First-principles data

Q: What does WC give for D023 Pd₃In (under uniaxial strain of +1.5% in the [001] direction)?
A: The calculated band gap is 0.00 eV.

Q: What does DD-RSH-CAM give for K2NiF4-type Ba₂ZrO₄ (sheared by +3% between the [001] and [100] axes)?
A: The calculated band gap is 5.84 eV.